GeSi<sub>2</sub> (space group Imm2, No. 44), +1.6% biaxial strain parallel to (001) by PBEsol -> lowest optical phonon at the zone centre (negative if imaginary) 99.44 cm⁻¹
CaPb<sub>3</sub> (space group Pm-3m, No. 221) by LDA -> shear modulus (Hill average) 20.82 GPa, Young's modulus (Hill average) 54.58 GPa, elastic constant C11 68.28 GPa, elastic constant C12 37.94 GPa, elastic constant C44 25.73 GPa, Poisson's ratio (Hill average) 0.311
Sr2AlTaSe6 (space group C2/m), on the lattice of Sr2AlTaS6 by PBEsol -> mean distance to the nearest neighbour 2.478 Å, mean distance from the Se site to its 2 nearest neighbours 2.424 Å
TiNbN<sub>2</sub> (space group C2/m, No. 12), -1.6% uniaxial strain parallel to [100] by LDA -> lattice constant a 15.40 Å, lattice constant b 3.021 Å, lattice constant c 5.280 Å, density 7.251 g/cm³, mean distance to the nearest neighbour 2.103 Å, shortest distance from Ti to its first shell of neighbours 2.061 Å
MoReS<sub>3</sub>Se (space group Pmm2, No. 25), +1.6% uniaxial strain parallel to [010] by rev-vdW-DF2 -> volume 18.4 Å³/atom
GaBAsSb (space group R3m, No. 160) by PBE -> formation energy 0.06 eV/atom
TiHfS4 (space group P3m1) by PET-OMAD-S+D3(BJ) (machine-learned potential) -> volume 18.9 Å³/atom
WCTe (space group Cmc2<sub>1</sub>, No. 36) by r2SCAN (remark: doubtful: it includes the strain energy of another functional's geometry) -> formation energy 0.62 eV/atom
ScGe<sub>2</sub>GaTe<sub>5</sub> (space group P3m1, No. 156) by LDA (remark: doubtful: it includes the strain energy of another functional's geometry) -> formation energy -0.39 eV/atom
ordered PbHf<sub>0.5</sub>Ti<sub>0.5</sub>O<sub>3</sub> (space group R3m, No. 160) by PBEsol -> mean electron effective mass 1.18 m_e
CuAsTe (space group Pnma, No. 62) by LDA -> volume 23.6 Å³/atom
MgZnTe2 (space group P-4m2), +2.4% biaxial strain in the (110) plane by LDA -> mean electron effective mass 0.10 m_e
In4GaAlAs6 (space group Cm) by r2SCAN -> volume 26.5 Å³/atom
monoclinic SmNi2B2 (space group C2/c) by PBE -> lattice constant a 8.477 Å, lattice constant b 5.417 Å, lattice constant c 6.837 Å, β of the conventional cell 127.0 °
InSbSeTe<sub>2</sub> (space group P2<sub>1</sub>/m, No. 11) by PET-OMAD-S+D3(BJ) (machine-learned potential) -> shear modulus (Hill average) 19.89 GPa, Young's modulus (Hill average) 52.45 GPa, Poisson's ratio (Hill average) 0.318, longitudinal speed of sound in a polycrystal 3.277 km/s, transverse speed of sound in a polycrystal 1.692 km/s, elastic Debye temperature 187.4 K
MoSeTe (space group P-6m2, No. 187), -3% biaxial strain parallel to (0001) by rev-vdW-DF2 -> mean in-plane stress, positive in tension -6.142 GPa
ordered Sr<sub>0.5</sub>Ca<sub>0.5</sub>TiO<sub>3</sub> (space group P4mm, No. 99), +1.2% biaxial strain parallel to (001) by PBEsol -> energy relative to the unstrained cell 3.242 meV/atom, mean in-plane stress, positive in tension 3.852 GPa
PbSnSSe (space group Pmm2, No. 25), -4.5% [001] uniaxial strain, lateral dimensions fixed by PET-OMat-S (machine-learned potential) -> energy relative to the unstrained cell 10.75 meV/atom, uniaxial stress, positive in tension -2.820 GPa
zincblende InSb (space group F-43m, No. 216), +0.5% uniaxial strain parallel to [111] by PBE+D3 -> energy relative to the unstrained cell 0.166 meV/atom, uniaxial stress, positive in tension 0.313 GPa
Sc2AlN3 (space group P-3m1) by WC -> hole mass (harmonic mean over directions) 0.435 m_e
Pt<sub>3</sub>Fe (space group Pm-3m, No. 221), in the Ni<sub>3</sub>Fe lattice by EAM (force field) -> bulk modulus 648 GPa
VTiNbO<sub>6</sub> (space group Cm, No. 8), -3% biaxial strain parallel to (001) by MACE-MPA-0 (machine-learned potential) -> energy relative to the unstrained cell 14.79 meV/atom, mean in-plane stress, positive in tension -6.262 GPa
AgLi<sub>3</sub>H<sub>8</sub>N<sub>4</sub> (space group I-4, No. 82), +3% biaxial strain parallel to (001) by revTPSS -> calculated band gap 1.88 eV
Zr3Se5S, sheet, on the lattice of Sn3Se5S by PBE -> mean electron effective mass 0.45 m_e